{"formula": "Cu3VS2Te2", "sg": "Cmm2", "case": "Zn_{Cu} (site 2 of 2), 1 out of 12", "xc": "r2SCAN", "theoretical ε(lowest unoccupied) − ε(highest occupied) [eV]": 0.087}
{"formula": "Zr2AgS4", "sg": "I41/amd", "case": "V_{Zr}^{0}, 28-atom supercell", "xc": "HSE06", "density of states within about 0.4 eV of the Fermi energy [states/eV per atom]": 0.003}
{"formula": "HoRh2B2C(100) slab", "sg": "I4/mmm", "case": "3.7 Å thin film", "xc": "PBEsol", "remark": "not the ground state", "average nearest-neighbor distance [Å]": 1.827, "geometric slab thickness excluding atomic radii [Å]": 1.900, "minimum nearest-neighbour distance [Å]": 1.476}
{"formula": "FePt4Pd", "sg": "P4/mmm", "case": "(110) surface, 7.7 Å film", "xc": "HSE06", "work function Φ [eV]": 5.19}
{"formula": "AuGa(110) slab", "sg": "Pnma", "case": "4.7 Å thin film", "xc": "SG4", "work function Φ [eV]": 4.41}
{"formula": "Ir2Pt", "case": "(010) film, about 12 Å thick, with Co for the outermost Ir", "xc": "TM", "work function Φ [eV]": 5.00}
{"formula": "CaAg2Ga", "sg": "R-3m", "case": "(10-10) surface, 6.5 Å film", "xc": "PBEsol", "surface energy γ [J/m2]": 0.88}
{"formula": "Pt2Cu2Al", "sg": "R-3m", "case": "V_{Al}^{0}, relative to the pure elements, supercell of 35 atoms", "xc": "MS-B86bl", "remark": "doubtful: it includes the strain energy of another functional's geometry", "energy of formation [eV]": 1.08}
{"formula": "Ca2AlSi(010) slab", "sg": "Amm2", "case": "19.9 Å thin film", "xc": "r2SCAN", "surface energy γ [J/m2]": 0.97}
{"formula": "Ni6Zn2Ge(10-10) slab", "sg": "P-62m", "case": "11.7 Å thin film", "xc": "r2SCAN", "work function Φ [eV]": 4.83}
{"formula": "Zr4SeS7", "sg": "R3m", "xc": "GFN1-xTB (tight binding)", "theoretical band gap [eV]": 0.68}
{"formula": "PbS(11-20) slab", "sg": "P63/mmc", "case": "8.1 Å thin film", "xc": "revTPSS", "EA [eV]": 3.44, "measured": "PbS (Fm-3m): electron affinity = 4.6 eV (300 K)"}
{"formula": "LaRhGa5", "sg": "P4/mmm", "xc": "optB88-vdW", "density of states within about 0.4 eV of the Fermi energy [states/eV per atom]": 0.339}
{"formula": "MgCdSTe", "sg": "Pmc21", "xc": "PBEsol", "volume per atom [A^3/atom]": 28.3}
{"formula": "MnCr2TeO8", "sg": "Cmmm", "case": "V_{O}^{0} (next to 2 Cr and 1 Te), relative to the pure elements, supercell of 24 atoms", "xc": "r2SCAN", "remark": "not the ground state", "energy of formation [eV]": 3.18}
{"formula": "Pd2Au2Al(110) slab", "sg": "I4/mmm", "case": "8.2 Å thin film", "xc": "mBEEF", "density of states within about 0.2 eV of the Fermi energy [states/eV per atom]": 0.264}
{"formula": "CrWN2", "sg": "R3m", "xc": "HSE06", "remark": "not the ground state", "net magnetic moment μ [Bohr magnetons per atom]": 0.84}
{"formula": "Pd3Cu5", "sg": "Cmmm", "xc": "EAM (force field)", "volume per atom [A^3/atom]": 13.1}
{"formula": "La2AlInSe4", "sg": "Pm", "xc": "r2SCAN", "mixing enthalpy with respect to Pmc21 LaInSe2 and Pmc21 LaAlSe2 [meV atom⁻¹]": 9.449}
{"formula": "VIr3", "sg": "Pm-3m", "case": "Ru substituting for Ir, 1 in 24", "xc": "r2SCAN", "density of states within about 0.4 eV of the Fermi energy [states/eV per atom]": 0.590}
{"formula": "ScIn2AlN4", "sg": "R-3m", "case": "neutral Al-on-In antisite, 32-atom cell, from the pure elements", "xc": "PBEsol", "energy of formation [eV]": -2.35}
{"formula": "Hf2WTiC4(11-20) slab", "sg": "R3m", "case": "7.9 Å thin film", "xc": "r2SCAN", "work function Φ [eV]": 3.74}
{"formula": "CaAg2GaS4(100) slab", "sg": "I-42m", "case": "10.2 Å thin film", "xc": "HISS", "remark": "doubtful: it includes the strain energy of another functional's geometry", "surface energy γ [J/m2]": 0.42}
{"formula": "Sr8Ag", "sg": "I4/mmm", "xc": "PBEsol", "formation energy [eV atom⁻¹]": 0.02}
{"formula": "LiBH4 phase III", "case": "Cu_{i}^{0}, 48-atom supercell", "xc": "LDA", "largest atomic spin magnetic moment [Bohr magnetons]": 0.124}
{"formula": "Rh3CuAl4", "sg": "Pmmm", "case": "Al_{Rh}^{0} (site 1 of 2), relative to the pure elements, supercell of 32 atoms", "xc": "PET-OMAD-S (machine-learned potential)", "energy of formation [eV]": 2.25}
{"formula": "B2 NiAl", "sg": "Pm-3m", "xc": "PBEsol+DMFT", "theoretical band gap [eV]": 0.00, "measured": "band gap = 0 eV (CsCl structure, metallic, no gap)"}
{"formula": "In5Ga3As8", "sg": "Pmm2", "case": "S_{As} (site 1 of 6), 1 out of 16", "xc": "GAM", "remark": "doubtful: it includes the strain energy of another functional's geometry", "energy of substitution [eV]": -0.23}
{"formula": "RuOsSe4", "sg": "P2/m", "case": "neutral Os vacancy, 24-atom cell, from the pure elements", "xc": "PBEsol", "energy of formation [eV]": 1.38}
{"formula": "Hf3ZrTi2Ag6", "sg": "Cmm2", "xc": "PET-OMat-S (machine-learned potential)", "volume per atom [A^3/atom]": 19.0}
{"formula": "SrCoNiP2", "sg": "I-4m2", "xc": "HSE06", "remark": "doubtful: it includes the strain energy of another functional's geometry", "formation energy [eV atom⁻¹]": -0.78}
{"formula": "Li3Ba2NbN4", "sg": "C2/c", "case": "V_{Ba}^{0}, relative to the pure elements, supercell of 60 atoms", "xc": "r2SCAN", "energy of formation [eV]": 4.77}